Calculated properties

wurtzite aluminium nitride (P6_3mc), (Si_Al + Ti_Al) complex, charge +1, spin 1/2, about C1 symmetry, nucleus: Al with 4 N at 1.88 to 1.89 Å, 3.14 Å from the atom with the most spin
functional: HSE06
remark: the isotropic part lacks core polarization
aluminum-27 A-tensor principal value closest to zero: 8.52 MHz
aluminum-27 A-tensor principal value ranked second by magnitude: 8.91 MHz
principal ²⁷Al hyperfine coupling of largest magnitude: 11.3 MHz

θ-aluminum(III) oxide (C2/m), (F_O + F_O) complex, charge -1, spin 1/2, on the O site with 3 Al at a mean 1.83 Å and the O site with 3 Al at a mean 1.79 Å, about C1 symmetry, nucleus: Al with 2 O at 1.83 to 1.87 Å, 1 F at 1.98 Å and 1 Al at 2.46 Å, with the most spin
functional: HSE06
remark: the isotropic part lacks core polarization
aluminum-27 A-tensor principal value closest to zero: -1.45 MHz
aluminum-27 A-tensor principal value ranked second by magnitude: -2.03 MHz
principal ²⁷Al hyperfine coupling of largest magnitude: 96.0 MHz

anatase titanium(IV) oxide (I4_1/amd), (Al_Ti + F_O) complex, charge +1, spin 1/2, about C1 symmetry, nucleus: Al with 5 O at 1.84 to 1.94 Å and 1 F at 1.90 Å, part of the defect, 1.94 Å from the atom with the most spin
functional: HSE06
remark: a lower, rearranged state exists; the isotropic part lacks core polarization
aluminum-27 A-tensor principal value closest to zero: -14.2 MHz
aluminum-27 A-tensor principal value ranked second by magnitude: -17.6 MHz
principal ²⁷Al hyperfine coupling of largest magnitude: -17.7 MHz

c-diindium trioxide, (Al_In + N_O) complex, charge +2, spin 1/2, on the In site with 6 O at a mean 2.19 Å, about C1 symmetry, nucleus: Al with 4 O at 1.85 to 1.96 Å and 1 N at 1.91 Å, part of the defect, 1.91 Å from the atom with the most spin
functional: HSE06
remark: the isotropic part lacks core polarization
aluminum-27 A-tensor principal value closest to zero: -20.0 MHz
aluminum-27 A-tensor principal value ranked second by magnitude: -24.0 MHz
principal ²⁷Al hyperfine coupling of largest magnitude: -24.3 MHz